the (001) Ir₂BaB₂ surface in I4/mmm (a different cut) was studied in r2SCAN+rVV10, where its surface energy σ equals 1.32 J m-2.